Simulation summary

TiSnS4 [P-3m1, trigonal], Bi_S defect (next to 3 Ti), doped at 1 in 16, biaxially strained by -1.2% in the (0001) plane | r²SCANh | calculated gap between the highest occupied and lowest unoccupied levels 0.000 eV | largest local magnetic moment (spin contribution) 0.194 μ_B
PbSnSSe [R3m], neutral S-on-Sn antisite, 28-atom cell | PBEsol | calculated gap between the highest occupied and lowest unoccupied levels 0.000 eV